First-principles data

AlSiCN (11-20) surface (space group P3m1), 10.8 Å thick film by WC (remark: doubtful: it includes the strain energy of another functional's geometry) → E_surf 2.61 J/m^2
Ca2PbBr6 (space group P-31m) by SevenNet-l3i5+D3(BJ) (machine-learned potential) → volume 33.6 Å³ per atom
NiCu2Al2 (010) surface (space group Cm), 7.1 Å thick film by r2SCAN (remark: doubtful) → DOS near EF (about ±0.2 eV) 0.324 states/eV per atom
Hf3Co3Ga (space group Cmcm), neutral vacancy on the Hf sublattice (6-fold site), 42-atom cell, chemical potentials of the pure elements by PBEsol → energy of formation 3.59 eV
ZrZnInAl (space group Pmmm) by LDA → DOS near EF (about ±0.4 eV) 0.289 states/eV per atom
BiIn3Sb2Te9 (space group P1), neutral Bi on the In site (site 1 of 3), 30-atom cell, chemical potentials of the pure elements by LDA (remark: doubtful: it includes the strain energy of another functional's geometry) → energy of formation 0.08 eV
In6GaAlP8 (space group R3m), neutral vacancy on the In sublattice (site 5 of 6), 48-atom cell, chemical potentials of the pure elements by SevenNet-0 (machine-learned potential) → energy of formation 2.54 eV
V3AgS6 (11-20) surface (space group R-3), 5.5 Å thick film by vdW-DF-cx (remark: doubtful: it includes the strain energy of another functional's geometry) → E_surf 0.62 J/m^2